DFT results

CaLaCoNiAl4 (P21/m) by DFT (r2SCAN) → E_form -0.47 eV per atom
AcCo2Si2 (P4/nmm), (100) surface by DFT (r2SCAN) → E_surf 1.31 J/m2